| formula | symmetry | system | method | remark | Al 2p binding-energy shift from the defect-free crystal in the initial-state approximation (average of 2 atoms 2.4 Å from the defect center) [eV] | Al 2p E<sub>B</sub>(defective) − E<sub>B</sub>(pristine) in the initial-state picture for an atom 2.5 Å from the defect centre [eV] | Al 2p binding-energy shift from the defect-free crystal in the initial-state approximation (average of 2 atoms 3.3 Å from the defect center) [eV] |
|---|---|---|---|---|---|---|---|
| wurtzite AlN | P63mc | Y on Al's site next to a vacancy of N, charge +1 | r2SCAN meta-GGA | such values missed their lab check, which had only other elements | 0.97 | 1.04 | 0.42 |